First-principles data

Compound	Case	Functional	Remark	Result
CoGa on AlGaN2(10-10)	-	r2SCAN with HSE06 band edges	this method failed its lab check	electron barrier height 1.60 eV; hole barrier height 2.58 eV
Mn3Hf on amorphous HfO2	-	DFT (r2SCAN)	a learned potential made the glass; this method failed a lab check: effective work function on HfO₂	eWF 3.634 eV
Sc$_3$RuC$_4$ on top of AlP(001)	-	r2SCAN with HSE06 band edges	this method failed its lab check	electron barrier height 0.30 eV; hole barrier height 1.96 eV
I-42d CuGaSe2(103) on I-42d AgGaS2(103), fit 2	-	r2SCAN+rVV10	-	work of separation W$_{sep}$ 1.57 J m⁻²; closest approach of atoms across the junction 2.29 Å; interface dipole Δ -0.63 eV
WN(10$\bar{1}$0) (P$\bar{6}$m2) on a BaSi$_2$O$_5$(100) (Pnma) substrate	-	r2SCAN+rVV10	-	d$_{min}$ (film–substrate) 3.07 Å; interface dipole Δ 0.54 eV
ZnSnP$_2$(100) (I$\bar{4}$2d)/CuBr(100) (F$\bar{4}$3m) interface, fit 2	-	r2SCAN+rVV10 with dielectric-dependent hybrid r2SCAN band edges	not checked against measurements	E$_v$(ZnSnP$_2$) - E$_v$(CuBr) 0.94 eV; E$_c$(ZnSnP$_2$) - E$_c$(CuBr) 0.04 eV
NaF(110)–NiAl(110) interface	-	r2SCAN+rVV10 with HSE06 band edges	-	electron barrier height 2.54 eV
W in Pt at 750 K	-	DFT (r2SCAN)	-	ΔG$_{seg}$ at grain boundaries 0.040 eV; segregation energy at the most favorable site -0.300 eV; solute-induced volume change ΔV per solute atom -0.119 Å3
Ti$_3$B$_4$(001) (Immm) on a Bi$_{12}$SiO$_{20}$(100) (I23) substrate	-	r2SCAN+rVV10	-	d$_{min}$ (film–substrate) 1.89 Å; interface dipole Δ 0.37 eV
TiPdGe on top of Cd$_2$SeTe(001)	-	DFT (r2SCAN)	-	γ$_{int}$ 0.41 J m⁻²
VSi2 on GaP(001)	-	DFT (r2SCAN)	-	γ$_{int}$ 1.69 J m⁻²
Pd$_3$B(010) (Pnma) on a Te$_2$O$_5$(001) (P2$_1$) substrate	-	r2SCAN+rVV10	-	d$_{min}$ (film–substrate) 2.25 Å; interface dipole Δ -0.86 eV
largely disordered Tl$_3$Ru on an Al$_2$O$_3$ substrate	-	r2SCAN with HSE06 band edges	a learned potential made the glass; doubtful	hole barrier height 4.373 eV
ZrSi on top of Si(001), with Au segregation	-	DFT (r2SCAN)	-	γ$_{int}$ 1.48 J m⁻²
VB(111)–Cr(110) interface	-	r2SCAN+rVV10	-	ideal work of separation 4.97 J m⁻²; min(W$_{sep}$, 2γ_metal) 4.97 J m⁻²; θ$_c$ 54 °; interfacial spacing d 1.76 Å
Fm-3m ScSb(100) on P63/mmc InGaO3(11-20)	-	r2SCAN+rVV10	this method failed a lab check: work of separation	ideal work of separation 2.05 J m⁻²
GaP(110) (F$\bar{4}$3m)/GeO$_2$(10$\bar{1}$0) (P3$_1$21) interface	-	r2SCAN+rVV10 with HSE06 band edges	-	E$_v$(GaP) - E$_v$(GeO$_2$) 2.82 eV; E$_c$(GaP) - E$_c$(GeO$_2$) -0.40 eV
Fe$_3$Si(100) (Fm$\bar{3}$m) on a PdP$_2$O$_6$(210) (Pmna) substrate	-	r2SCAN+rVV10	this method failed a lab check: work of separation	ideal work of separation 2.51 J m⁻²
Sc$_2$Pt on top of O-terminated diamond(001)	-	r2SCAN with HSE06 band edges	this method failed its lab check	electron barrier height 3.15 eV; hole barrier height 2.14 eV
BaHf$_{0.5}$Sn$_{0.5}$O$_3$/BaZr$_{0.5}$Sn$_{0.5}$O$_3$ heterostructure, strained to BaHf$_{0.5}$Sn$_{0.5}$O$_3$ (001)	-	a dielectric-dependent hybrid+SOC	-	E$_v$(BaHf$_{0.5}$Sn$_{0.5}$O$_3$) - E$_v$(BaZr$_{0.5}$Sn$_{0.5}$O$_3$) -0.017 eV; calculated bandgap of BaHf$_{0.5}$Sn$_{0.5}$O$_3$ 6.440 eV; calculated bandgap of BaZr$_{0.5}$Sn$_{0.5}$O$_3$ 6.492 eV
C-for-As substitution at the Ag/GaAs interface, Ag(110) on GaAs(110)	0.73 × 10¹⁴ atoms per square centimeter	DFT (r2SCAN)	an idealized interface; this method failed its lab check on Si and Ge	change in electron barrier height upon doping 0.08 eV
Si-terminated V$_3$Si(111)–Mg(0001) interface	-	r2SCAN+rVV10	-	ideal work of separation 2.10 J m⁻²; min(W$_{sep}$, 2γ_metal) 1.33 J m⁻²; θ$_c$ 0 °; interfacial spacing d 1.84 Å
ScAl$_3$(100) (Pm$\bar{3}$m) on a LaNbO$_4$(010) (C2/c) substrate	-	r2SCAN+rVV10	-	d$_{min}$ (film–substrate) 2.05 Å; interface dipole Δ 0.59 eV
Rh(001) on Ta3N5(011) (pseudobrookite structure)	-	r2SCAN+rVV10 with HSE06 band edges	-	electron barrier height 0.54 eV
ScAl$_3$(100) (Pm$\bar{3}$m) on a BiInO$_3$(110) (Pna2$_1$) substrate	-	r2SCAN+rVV10	-	d$_{min}$ (film–substrate) 1.81 Å; interface dipole Δ 0.57 eV
Mo$_3$Ge on top of diamond(001)	-	DFT (r2SCAN)	-	γ$_{int}$ 4.32 J m⁻²
IrO$_2$ on top of InP(110)	-	DFT (r2SCAN)	-	γ$_{int}$ -3.24 J m⁻²
Fe(110) (Im$\bar{3}$m) on a Zr$_3$GeO$_8$(103) (I$\bar{4}$2m) substrate	-	r2SCAN+rVV10	-	d$_{min}$ (film–substrate) 1.94 Å; interface dipole Δ 0.48 eV
Ga$_{0.9}$Ba$_{0.1}$O$_{1.45}$/4H-SiC	-	r2SCAN with hybrid band edges	a learned potential made the glass	valence band offset (barrier for holes) 2.56 eV
YB$_{12}$(110) (Fm$\bar{3}$m) on a Te(10$\bar{1}$0) (P3$_1$21) substrate	-	r2SCAN+rVV10	-	d$_{min}$ (film–substrate) 2.24 Å; interface dipole Δ -1.34 eV
RbHoS$_2$(10$\bar{1}$4) (R$\bar{3}$m)/InGaZnO$_4$(11$\bar{2}$0) (R3m) interface	-	r2SCAN+rVV10 with HSE06 band edges	4f levels left out	E$_v$(RbHoS$_2$) - E$_v$(InGaZnO$_4$) 1.08 eV; E$_c$(RbHoS$_2$) - E$_c$(InGaZnO$_4$) 1.25 eV
PdSi on top of GaN(000$\bar{1}$)	-	DFT (r2SCAN)	-	γ$_{int}$ 1.01 J m⁻²